DFT results

We ran LAK on substitutional F at the O site in orthorhombic Hf0.5Zr0.5O2 between TiN(111) electrodes with an excess of 5.6 O per nm² (d = 1.3 Å from the electrode's outermost plane, interface 2, 3 Ti + 1 Zr coordination, 6.3×10¹³ cm^-2) (remark: one site in one model; the oxide holds a little charge at the Fermi level; only its sign was checked against measurements) and found that its change in electron barrier height, ΔΦB,n (positive = higher EWF) is -0.06 eV.
When O on N's site in a stack of monoclinic ZrO2(010) between TiN(001) electrodes with 5.5 more O per nm² (interface 1, electrode-side interfacial plane, coordination 5 Ti, 9.2×10^13 cm^-2) is calculated with GGA-PBEsol (remark: one site in one model; only its sign was checked against measurements), the change in electron barrier height, ΔΦB,n (positive = higher EWF) is -0.01 eV.
We ran GGA-PBEsol on an O vacancy in a stack of monoclinic HfO2(010) between TiN(001) electrodes (2.2 Å from the electrode's outer plane at interface 2, at a site bonded to 4 Hf + 1 Ti, 9.4×10¹³ per cm²) (remark: one site in one model; only its sign was checked against measurements) and found that its change in electron barrier height, ΔΦB,n (positive = higher EWF) is 0.05 eV.
We ran LAK on interstitial F in a stack of amorphous HfO2 between W(110) electrodes with 6.2 more O per nm² (2.2 Å from the electrode's outer plane at interface 1, 8.8×10¹³ per cm²) (remark: one site in one model; only its sign was checked against measurements) and found that its change in electron barrier height, ΔΦB,n (positive = higher EWF) is 0.01 eV.
We ran GGA-PBEsol on V_O in a TaN(001)/m-HfO2(001)/TaN(001) stack (d = 1.9 Å from the electrode's outermost plane, interface 2, 2 Hf + 1 Ta coordination, 7.5×10¹³ cm^-2) (remark: one site in one model; includes another atom's leaving its site; only its sign was checked against measurements) and found that its change in electron barrier height, ΔΦB,n (positive = higher EWF) is -0.05 eV.